First-principles data

compound & case & theory & remark & force constant k of the Ni–C stretch (3 nearest C atoms) [eV/Å²] & k$_{stretch}$(Ni–C) for the 4th–6th nearest C [eV/Å²] \\
\hline
diamond (carbon) & nickel in an interstitial position (Ni$_\text{i}$), neutral charge state & HSE & from a small supercell, whose images affect the defect strongly; rough, as an atom is too loosely held to be harmonic & 26.4 & 23.4 \\